Calculated properties

When Sn2GePb (No. 25) ([010]–[001] shear strain: +1.2%) is calculated with r2SCAN, the density of states within about 0.2 eV of the Fermi level is 0.101 states/eV per atom.

When Ti2SiGe (No. 10) (uniaxial strain ε = -2.4% along [100]) is calculated with PBE (remark: without LO-TO splitting), the highest zone-center phonon is 340 cm-1.

We ran LDA on HfVO4 (No. 26) and found that its magnetic moment is 0.14 μB/atom.

We ran PBEsol on YSc2N3 (No. 164) (biaxially strained by -4.5% in the (0001) plane) and found that its volume is 11.4 Å³/atom.

We ran r2SCAN on Co3Pt3Fe2 (No. 160) and found that its calculated band gap is 0.00 eV.

When NiAs-type MnSb (P63/mmc) (no spin) is calculated with AM05, the density of states within about 0.4 eV of the Fermi level is 1.143 states/eV per atom.

When PtCuGa2 (No. 123) is calculated with PBE, the lowest optical phonon at the zone centre (negative if imaginary) is 63.27 cm⁻¹.

We ran WC on SnSi3O8 (No. 12) and found that its electron effective mass is 0.37 m_e.

When WVS2Se2 (No. 164) (keeping the WMoS2Se2 lattice) is calculated with LDA, the density of states within about 0.4 eV of the Fermi level is 0.331 states/eV per atom, the spin polarisation near the Fermi level is -6.66 % and the largest spin moment on one atom is 0.676 μB.

We ran LDA on pyrochlore yttrium hafnate (No. 227) and found that its density is 7.832 g/cm³, its mean distance to the nearest neighbour is 2.097 Å, its lattice constant a is 10.31 Å and its mean distance from the Hf site to its 6 nearest neighbours is 2.047 Å.

We ran GFN1-xTB (tight binding) on Ga2AlAs3 (No. 156) (biaxially strained by -1.6% in the (10-10) plane) and found that its lowest optical phonon at the zone centre (negative if imaginary) is 40.42 cm⁻¹.

When a nanosheet of LaOBiS2 (biaxially strained in plane by -0.8%) is calculated with PET-OMat-S (machine-learned potential), the energy relative to the unstrained cell is 1.512 meV/atom and the mean in-plane stress, positive in tension is -1.886 N/m.

We ran PBEsol on HfZrGe2O8 (No. 119) and found that its formation energy is -2.69 eV/atom.

When Ba3Cr2TeO9 (No. 186) is calculated with PBE+U, the formation energy is -2.58 eV/atom.

We ran r2SCAN on Au2ZnSnSe4 (No. 121) and found that its formation energy is -0.27 eV/atom.

When Fe2CoPd2Ni3 (C2/m) is calculated with PBEsol, the lattice constant a is 8.860 Å, the lattice constant b is 5.139 Å, the lattice constant c is 5.072 Å, the density is 9.802 g/cm³, the mean distance to the nearest neighbour is 2.536 Å and the β of the conventional cell is 124.8 °.